compound, symmetry, system, theory, remark, magnetic moment [μB/atom]
MgFeF4, Cmmm, -, GGA-PBE, -, 0.7
FeCoB, Fmmm, "(110) surface, 7.1 Å film", r²SCAN, -, 1.2
EuCd2As2(0001) slab, "P-3m1, trigonal", t_film = 7.1 Å, r²SCAN, -, 1.4
Fe (iron), "Fm-3m, cubic", "(001) surface plane, t_film = 8.5 Å", GGA-PBEsol, doubtful, 1.6
Pb2Bi2Fe2ZrTiO12, C2, -, mBJ, not the ground state, 0.5
MnFePdNi(110) slab, "P4mm, tetragonal", t_film = 7.6 Å, r²SCAN, -, 2.0
CrSbS3 (chromium antimony trisulfide), "P3m1, trigonal", "two-dimensional crystal, 1L", rev-vdW-DF2, -, 0.6
CuCrS2 (copper chromium disulfide), "R3m, rhombohedral", "(11-20) surface plane, t_film = 6.9 Å", PBE+U, -, 0.8
CdMnBr2Cl2, -, two-dimensional crystal, GGA-PBEsol, -, 0.8
MnFeO2(001) slab, "I41/amd, tetragonal", t_film = 4.5 Å, GGA-PBE, -, 2.1
L21 ZrCo2Sn(110) slab, -, t_film = 4.4 Å, r2SCAN+rVV10, -, 0.2
VMn7N2, "P4/mmm, tetragonal", -, r²SCAN, doubtful, 1.7